Simulation summary

Ti substituting for Al at the Σ3 (111)[1-10] symmetric tilt grain boundary in RuAl with the CsCl structure, area per solute atom of 0.62 nm² by RPBE (remark: not checked against measurements) => ΔE_seg for the lowest-energy segregation site, bulk RuAl substitutional reference (negative = attractive) 0.24 eV